First-principles data

crystal	symmetry	functional	remark	DOS within ~0.4 eV of E<sub>F</sub> [states/eV per atom]	spin polarisation near the Fermi level [%]	max. Γ phonon freq. (computed cell) [cm^-1]
tetragonal PtFe<sub>2</sub>Pd	P4/mmm, #123	DFT-HSE06	doubtful: the run may have ended in a false, metastable or unconverged electronic or spin state	0.428	-51.47	242.7